DFT results

EAM (force field) gives Co2NiPt2 (Amm2) a transverse speed of sound in a polycrystal of 1.980 km/s and an elastic Debye temperature of 287.1 K.
PBEsol+SOC predicts that Au2Zn2In (P4/mbm) has a lowest optical phonon at the zone centre (negative if imaginary) of 16.03 cm⁻¹.
GW (G0W0 from r2SCAN) gives a neutral Te-on-Se antisite in SrAg2SeTe (P3m1) (30-atom cell) a calculated widest gap near the Fermi level of 1.282 eV and a calculated gap between filled and empty levels of 1.282 eV.
r²SCAN gives Hg substituting for Cu in 2H-ScCuO2 (P63/mmc) (1 in 8) a lattice constant a of 3.229 Å, a lattice constant c of 11.52 Å, a mean distance from the doped site to its 2 nearest neighbours of 2.241 Å and a change in volume per atom of 2.057 %.